We ran r2SCAN+rVV10 on one P atom on free-standing monolayer h-BN with a four-atom hole (one N and its three neighbours) whose 6 rim atoms are replaced by O (where it lands) and found that its net spin moment is 3 μB.

We ran HSE06 on oxygen vacancy (V_O) in the vicinity of the Al2SiO5/GaN(0001) interface (interface 1: Ga-polar GaN (0001) vs. amorphous Al2SiO5, site 5.0 Å inside the Al2SiO5, bonded to 2 Al + 1 Si) (remark: one site in one model) and found that its net spin moment (charge state +1) is 1 μB, its shortest distance across the vacancy, Si-Al (charge state +1) is 3.97 Å and its largest Hirshfeld spin of one atom, on Si (charge state +1) is 0.58 μB.

We ran HSE06 on a missing O atom near the SiO2-on-4H-SiC interface on the polar faces (model 3) (0.6 Å into the amorphous SiO2 from interface 2, the C face, (000-1), of 4H-SiC against SiO2, at a site bonded to 1 C + 1 Si) (remark: one site in one model) and found that its net spin moment (charge state 0) is 0.00 μB and its shortest distance across the vacancy, C-Si (charge state 0) is 1.91 Å.

When Co_Mo–H_ad complex in free-standing monolayer 2H-MoS2 is calculated with HSE06 (remark: the spin is unsure; may be a broken-symmetry spin state; such sites, shapes and spins missed their lab check), the net spin moment (charge 0) is 0.0 μB.

We ran HSE06 on a Si vacancy near the interface of HfO2/SiO2 on Si(001) (4.4 Å into the Si from interface 1, the upper (001) face of Si against SiO2, at a site bonded to 4 Si) (remark: one site in one model; the defect moves or rebonds away from this site) and found that its net spin moment (charge state -2) is 0.00 μB and its shortest distance across the vacancy, Si-Si (charge state -2) is 2.43 Å.

We ran HSE06 on interstitial O near the interface of monoclinic HfO2(001) on amorphous SiO2 (6.3 Å into the monoclinic HfO2 from interface 1, bonded to 3 Hf + 1 O at charge +2, bonded to 3 Hf at charge -2) (remark: one site in one model) and found that its net spin moment (charge state -1) is 1 μB, its length of the O atom's shortest bond, to Hf (charge state -1) is 2.081 Å, its intrinsic atomic orbital (IAO) charge of the O atom (charge state -1) is -0.61 e and its largest Hirshfeld spin of one atom, on O (charge state -1) is 0.52 μB.

When a regular O atom (as a self-trapping site) near the interface of amorphous HfO2 on amorphous In3GaZn2O8 (4.3 Å into the amorphous In3GaZn2O8 from interface 2, at a site bonded to 3 In) is calculated with HSE06 (remark: one site in one model), the net spin moment (charge state 0) is 0.00 μB.

We ran HSE06 on O vacancy close to the Ge(001)/GeO2 interface (4.8 Å from interface 1 in a-GeO2, coordinated by 2 Ge) (remark: one site in one model) and found that its net spin moment (charge state 0) is 0.00 μB and its shortest distance across the vacancy, Ge-Ge (charge state 0) is 2.52 Å.